Zr2SnTiTe8 in C2/m / r2SCAN+D3(BJ) / density of electronic states g(E) within roughly 0.4 eV on either side of the Fermi level 0.364 states/eV per atom
La₃MnSb₅ in P6₃/mcm, #193 / PBEsol / density of electronic states g(E) within roughly 0.4 eV on either side of the Fermi level 0.511 states/eV per atom / spin polarization ratio near the Fermi energy 16.41 % / highest spin moment of any atom 3.203 μB
Pt₅Ti₂Al₇ in Cmmm, #65 / r²SCAN / density of electronic states g(E) within roughly 0.4 eV on either side of the Fermi level 0.401 states/eV per atom
FeRhPd2 in P4/mmm, spins parallel / SCAN+rVV10 / density of electronic states g(E) within roughly 0.4 eV on either side of the Fermi level 0.684 states/eV per atom / spin polarization ratio near the Fermi energy -12.07 % / highest spin moment of any atom 3.413 μB